First-principles data

When Ga2Al4N3Sb3 in P3m1 (at 2 GPa) is calculated with r²SCAN+rVV10, the near-Fermi-level density of states (DOS, window half-width ≈ 0.4 eV) is 0.261 states/eV per atom.

When Al2AsSb in R3m is calculated with DFT (r2SCAN), the direction-averaged hole mass m_h (harmonic mean) is 0.217 m0.

We ran MACE-MPA-0 (machine-learned potential) on CdMn2ZnTe4 in Pm and found that its softest optical mode frequency at q = 0 (negative if unstable) is 28.60 cm⁻¹.

We ran PBE+U on BaSnZrTiO6 in F-43m and found that its direction-averaged hole mass m_h (harmonic mean) is 0.871 m0.

We ran DFT-LDA on TiSiO4 in P-3m1 (at 8 GPa) and found that its electron band mass is 1.16 m0.

When InAuO in Cmme is calculated with DFT-LDA, the near-Fermi-level density of states (DOS, window half-width ≈ 0.4 eV) is 0.144 states/eV per atom.

When Si3CO8 in C2 is calculated with DFT (r2SCAN) (remark: doubtful: it includes the strain energy of another functional's geometry), the formation energy is -2.45 eV atom⁻¹.

When Sc2AlN3 in I4/mmm is calculated with DFT (PBEsol), the bulk modulus B is 217 GPa.

We ran rev-vdW-DF2 on NbSiC2 in P63mc and found that its near-Fermi-level density of states (DOS, window half-width ≈ 0.2 eV) is 0.453 states/eV per atom.

When SnSi9C2 in Cm (-2% uniaxial strain along [010]) is calculated with DFT (PBEsol), the mean atomic volume is 17.0 Å^3/atom.

When BaAu5 in P6/mmm is calculated with DFT (PBEsol), the formation energy is -0.44 eV atom⁻¹.

We ran DFT (PBE) on Ba4HfO6 in R-3c (+1% isotropic strain within the (0001) plane) and found that its a is 10.56 Å, its c-axis length is 12.87 Å, its density ρ is 6.607 g/cm³, its ⟨d_NN⟩ is 2.373 Å, its shortest O–neighbor distance in the first coordination shell is 2.137 Å and its longest O–neighbour distance in the first coordination sphere is 2.137 Å.